Crystal; Space group; Case; Theory; Lowest optical phonon frequency at Γ (imaginary shown as negative) [cm^-1]
wolframite-type GaTaO₄; No. 13; -1.2% equibiaxial strain in (001); HSE06 hybrid DFT; 118.8
Ba3Si5; P-62m; -; PET-OMAD-S (machine-learned potential); 81.42